Computed values

We ran PBEsol on HSE06 geometries on the $\mathrm{F_{O}}$-$\mathrm{Al_{Hf}}$ complex in HfO$_{2}$ (Pca2$_{1}$, No. 29) (charge -1, spin 1/2, on the O site with 3 Hf at a mean 2.10 Å, about C1 symmetry, nucleus: Hf with 6 O at 2.05 to 2.38 Å and 1 F at 2.47 Å, with the most spin) (remark: hardly checked against measurements for such a metal; this charge is never the stable one; the electron may be partly the host's own; the orbital term is left out, and may be large; the isotropic part lacks core polarization) and found that its ¹⁷⁷Hf Fermi contact hyperfine interaction is 23.9 MHz and its ¹⁷⁷Hf anisotropic hyperfine parameter b (A∥ = a + 2b) is 6.62 MHz.